crystal & case & theory & remark & Ga 2p core-level shift (CLS) from the mean Ga binding energy in the pristine film [eV] \\
\hline
amorphous-phase InGaZnO$_{4}$ & Ga atom (neighbours O at 1.88, 1.88, 1.92 and 2.03 Å; H at 1.69 Å; nearest metal Ga at 3.01 Å; 1.69 Å from the defect) at an O vacancy holding one H (charge -1; as H on metal; the missing O was bonded to 1 In, 1 Ga and 1 Zn; nearest metals Ga at 1.7 Å, Zn at 1.7 Å, In at 2.4 Å, Ga at 2.6 Å and In at 2.9 Å) & r2SCAN ΔSCF & not checked against measurements; a learned potential made the glass; it may ionize in a larger cell; metals trap two of the electrons, and in HSE06 such forms are almost never as stable as charge +1; without the cell's charged background, about 0.2 eV higher per unit of positive charge & -0.36 \\
amorphous mixed oxide of indium, gallium and zinc in the atomic proportions 3:1:1 & Ga atom (with a share of the trapped electrons; neighbours O at 1.89, 1.91 and 1.93 Å; nearest metal Zn at 2.43 Å; 4.11 Å from the defect) at interstitial H (charge -1; as a hydroxyl; nearest metals In at 2.6 Å, Zn at 2.8 Å, In at 2.8 Å, In at 2.9 Å and In at 3.0 Å) & r2SCAN ΔSCF & not checked against measurements; a learned potential made the glass; it may ionize in a larger cell; metals trap two of the electrons, and in HSE06 such forms are almost never as stable as charge +1; includes a lasting rearrangement of the glass; without the cell's charged background, about 0.2 eV higher per unit of positive charge & -0.69 \\